DFT results

Pd2ZrMg (Cmmm, no. 65), biaxial ε∥ = +3%, (100) plane by DFT-r2SCAN => volume 17.7 Å3/atom